H-terminated Ge(001)-(2×1), reaction SiH3CH3(g) + H* → SiH2CH3* + H2(g) (exchange with a surface group; the two bonds swap partners) at a surface Sn atom next to Ge, lateral cell area of 2.56 nm² / rev-vdW-DF2//r2SCAN+rVV10 (remark: not checked against measurements) / E$_{ads}$ of the unreacted molecule (negative = bound) -0.24 eV / energy change on going from the separated reactants to the separated products -0.44 eV / reaction energy ΔE, separated reactants → adsorbed products (before desorption) -0.47 eV / energy required to desorb the gaseous product 0.02 eV
cubic AlAs [F$\bar{4}$3m], Al primary knock-on atom (PKA), 4 As nearest neighbours, 144-atom supercell at 0 K, initial velocity ~3° from [$\bar{1}$$\bar{1}$$\bar{1}$] and 68° from the vector to one of those neighbours, aimed to miss the As atom 4.2 Å ahead by 2.1 Å / r2SCAN molecular dynamics (remark: not checked against measurements; from the kinematics of one head-on collision with a free atom) / threshold H ion energy for any lasting displacement damage 62.6 eV / threshold He ion energy for any lasting displacement damage 19.3 eV / threshold B ion energy for any lasting displacement damage 10.6 eV / threshold F ion energy for any lasting displacement damage 8.96 eV / threshold Ar ion energy for any lasting displacement damage 9.03 eV / threshold As ion energy for any lasting displacement damage 11.2 eV
added Li atom in a-Mo$_2$C, starting positions at the largest voids, after relaxation, mean over sites / RPBE on r2SCAN geometries (remark: the same calculation in r2SCAN missed its lab check; a learned potential made the glass; single hops understate the barrier to diffusion) / lowest single-hop migration barrier 1.25 eV / saddle-point solution energy of the lowest-barrier hop vs. bulk Li 1.87 eV
reaction 1/2 [ScCl3]2(g) + 5/2 SiH2Cl2(g) → ScSi(s) + 3/2 SiHCl3(g) + 7/2 HCl(g) / ωB97M(2) with measured sublimation enthalpies and rev-vdW-DF2's formation energy of the solid (remark: the same calculation in ωB97M-V missed its lab check) / 298 K reaction enthalpy 3.60 eV
Al-for-Mo substitution at the CSL interface of tetragonal MoSi$_2$(110) and TiN(111) (Ti-terminated), 0.71 nm² of interface per solute atom, surface cell ratio 4:9, relative rotation 0.1°, residual TiN strain 0.9% / 0.6% / RPBE (remark: not checked against measurements; an idealized interface, with no sites tried inside the TiN) / impurity segregation energy at the most favourable site with respect to a substitutional lattice site in bulk MoSi$_2$ (negative = exothermic) -1.92 eV
compressively strained SiO$_2$/Si(001) (1.5% biaxial), interstitial O (charge -1; spin moment 1 μB; 4.1 Å into the amorphous SiO2 from the interface; nearest its centre are O at 0.0 Å, Si at 1.6 Å and Si at 1.6 Å) in a stack / PBEsol on HSE06 geometries (remark: atoms' shifts narrowly missed their lab check; one small model of the interface; includes a wider rearrangement of the stack; atoms move off their sites; a lower structure may be missing) / defect-induced Si 2p BE shift without final-state effects (one atom 1.6 Å from the defect center, lower signed value of the 2 site types there) -0.42 eV / defect-induced ΔE$_B$(Si 2p) (initial state, one atom 1.6 Å from the defect center, higher of 2 distinct values there) -0.30 eV / initial-state contribution to the defect-induced O 1s binding-energy shift ΔE$_B$ of an individual atom 2.6 Å from the defect center (algebraically 3rd highest of 3 distinct shifts at that distance) -0.52 eV / defect-induced O 1s BE shift without final-state effects (one atom 2.6 Å from the defect center, 2nd highest signed value of the 3 site types there) -0.30 eV / initial-state O 1s binding-energy shift caused by the defect (mean over 2 atoms 2.6 Å from the defect's centre, the highest in value of 3 sorts there) -0.20 eV / defect-induced O 1s BE shift without final-state effects (one atom 2.7 Å from the defect center, lower signed value of the 2 site types there) -0.72 eV
4H-SiC, complex of a F interstitial and an As substitutional on Si, 4H phase, q = 0, Si lattice site with 4 Si–C distances of 1.88–1.89 Å / r2SCAN (remark: such values missed their lab check) / ΔE$_B$(C 1s) relative to the perfect crystal (initial state, mean of 2 atoms 1.7 Å from the defect centre) 0.69 eV / ΔE$_B$(Si 2p) relative to the perfect crystal (initial state, mean of 2 atoms 2.2 Å from the defect centre) 0.24 eV / initial-state shift in C 1s core-electron binding energy (ΔCEBE) from its perfect-crystal value, for a single atom 2.5 Å from the defect center -0.36 eV / ΔE$_B$(Si 2p) relative to the perfect crystal (initial state, mean of 2 atoms 2.6 Å from the defect centre) 0.11 eV / initial-state shift in C 1s core-electron binding energy (ΔCEBE) from its perfect-crystal value, for a single atom 2.7 Å from the defect center 0.88 eV / initial-state shift in C 1s core-electron binding energy (ΔCEBE) from its perfect-crystal value, for a single atom 2.8 Å from the defect center -0.15 eV
SiO$_2$ layer on Si$_{0.5}$Ge$_{0.5}$(001) strained to match silicon in-plane, Si dangling bond (backed by two Si and one Ge, a centre of the Pb family) with N in place of the Si near the interface, located in Si$_{0.5}$Ge$_{0.5}$, interface 1 at a distance of 0.9 Å / TASK (remark: one site in one model; shallow levels aren't counted) / defect charge q stable over the whole Si$_{0.5}$Ge$_{0.5}$ bandgap 0.00 e
gas-phase DEA of ScCl$_3$·py with loss of a neutral chlorine atom to give [ScCl$_2$·py]⁻, py: pyridine / ωB97M-V//ωB97X-D3(BJ) (remark: not checked against measurements; a ground state's spin is unsure) / E$_{th}$ (thermochemical, 0 K) 3.97 eV
tetragonal Al$_3$Ru$_2$ [I4/mmm], vacancy-assisted Si migration, starting from Si_Ru + V_Ru, lowest-energy pair with Si moved to the Al site / PBEsol on r2SCAN geometries (remark: not checked against measurements; an upper bound; activation energies built on it missed their lab check) / E$_m$ in the (001) plane 3.19 eV / maximum saddle-point energy of the dopant-moving jumps, with the lowest dopant–vacancy pair as zero 2.87 eV
breaking of the W-O bond in a cluster model of WO$_3$, WO$_2$(OH)-OWO$_2$OH, on reaction with OH⁻ in the aqueous phase, 2 extra explicit H2O, [etchant] = 1 M, hydrolysis pathway / ωB97M-V/C-PCM//B3LYP-D4 (remark: this method missed its lab check; the change with temperature is unreliable; rough, as its top isn't a saddle; the metal has fewer neighbors than in many solids, so may react far more easily than its film; the metal may hold too few waters; ωB97M-V's barriers on metals are below measured ones; forms with a further bridge, which can be much lower, were left out) / log₁₀(k$_{TST}$/s⁻¹) per bond (80 °C, [etchant] = 1 M) 9.5
aqueous cleavage of the In-O bond of In(OH)2(H2O)-OSn(OH)3 (a cluster model of an oxide of In, Ga, Zn or Sn, such as IGZO or ITO) by water, hydrolytic cleavage in neat water with 3 additional explicit waters / PBE0-D3(BJ)/SMD//B3LYP-D4 (remark: this method missed its lab check; the change with temperature is unreliable; the metal has fewer neighbors than in many solids, so may react far more easily than its film; the metal may hold too few waters; ωB97M-V's barriers on metals are below measured ones; forms with a further bridge, which can be much lower, were left out) / log10(k$_{Eyring}$/s⁻¹) per bond at 80 °C in pure water 6.4 / log10(k$_{Eyring}$/s⁻¹) per bond at 160 °C in pure water 7.5